ZrNi2Si2 (I4/mmm), Fe substitutional on Si (Fe_Si), 1/10 substitution; HSE12; DOS within ~0.4 eV of E_F: 0.254 states/eV per atom; electron spin polarization in an energy window around E_F: -3.67 %; net spin magnetic moment per cell: 9.38 μ_B; largest atomic spin magnetic moment: 3.377 μ_B
ordered AlAs0.25Sb0.75(11-20) surface (P3m1), 4.3 Å thick layer; HSE06 hybrid DFT; calculated band-gap energy: 2.23 eV
KAs (P212121); r2SCAN meta-GGA; formation energy from the elements: -0.60 eV/atom; vs lab value: formation enthalpy = -102.9 kJ/mol (298 K)
MgAg2TeSe4(110) surface (Imma), 13.9 Å thick layer; HSE06 hybrid DFT; DOS within ~0.2 eV of E_F: 0.215 states/eV per atom
TiTa2Mo (Immm); DFT (PBEsol); shear sound speed (polycrystalline): 2.401 km/s; Debye temperature derived from elastic moduli: 313.6 K
Co6Pd(11-20) surface (R-3m), 6.3 Å thick layer; r2SCAN meta-GGA; magnetic moment: 1.67 μB/atom
SnC2N2S2 (P-1), Cl substitutional on S (Cl_S) (site 1 of 2), 1/8 substitution; r2SCAN+rVV10; net spin magnetic moment per cell: 1 μ_B; largest atomic spin magnetic moment: 0.302 μ_B
C15 TaV2 (Fd-3m), Sb substitutional on vanadium (Sb_V), 1/16 substitution; HSE06 hybrid DFT; DOS within ~0.4 eV of E_F: 0.540 states/eV per atom
Ga2TeSe2 (P1); OFR2 (remark: doubtful: it includes the strain energy of another functional's geometry); formation energy from the elements: -0.52 eV/atom
weberite Na2NiGaF7, Pb substitutional on Na (Pb_Na) (site 1 of 2), 1/8 substitution; WC (remark: not the ground state); net spin magnetic moment per cell: 7 μ_B; largest atomic spin magnetic moment: 1.519 μ_B
U2PtC2(110) surface (I4/mmm), 4.9 Å thick layer; r2SCAN+SOC (remark: doubtful: it includes the strain energy of another functional's geometry); E_surf: 1.25 J m-2
WRh3(100) surface (Pmmn), 6.5 Å thick layer; HISS; work function: 5.20 eV
La3Pt2 (R-3); DFT (PBEsol); DOS within ~0.4 eV of E_F: 0.956 states/eV per atom
Tl3BS3 (P21/m); AK13; calculated largest gap near E_F: 2.260 eV; calculated energy gap between occupied and unoccupied states: 2.260 eV
ScHfTi2Sb2 (I4mm), Ta substitutional on Ti (Ta_Ti), 1/10 substitution; TASK; DOS within ~0.4 eV of E_F: 0.673 states/eV per atom
BaIrGa2 (R-3m), (11-20) surface, 12.8 Å film; r2SCAN+SOC; DOS within ~0.2 eV of E_F: 0.566 states/eV per atom
KBaSb (F-43m), (110) surface, 14.4 Å film; LAK; ionization energy: 3.16 eV
Ga5AlP5Sb (Pmm2), Sn substituting for P (site 2 of 5), 20% Sn; HSE06 hybrid DFT; calculated energy gap between occupied and unoccupied states: 0.000 eV
beta-Mn-type Mo3Al2C, Si substitutional on Al (Si_Al), 1/8 substitution; r2SCAN meta-GGA; DOS within ~0.4 eV of E_F: 0.588 states/eV per atom
In6P3As2Sb (P1), neutral P-on-As antisite defect (P_As) (site 1 of 2), supercell of 36 atoms; CAM-B3LYP; calculated largest gap near E_F: 3.146 eV; calculated energy gap between occupied and unoccupied states: 3.146 eV
NaSrAs (F-43m), (110) surface, 7.6 Å film; HISS+SOC; ionization energy: 3.97 eV
SrNb2V2O11 (Cm), Ta substitutional on vanadium (Ta_V) (site 1 of 2), 1/4 substitution; r2SCAN+rVV10; energy of substitution: -0.85 eV
RbHgF2Br(010) surface (P21/m), 9.7 Å thick layer; DFT (PBEsol); E_surf: 0.13 J m-2
Zr3Co2PdAl3 (P-62m), (10-10) surface, 18.0 Å film; DFT (PBEsol); DOS within ~0.2 eV of E_F: 0.721 states/eV per atom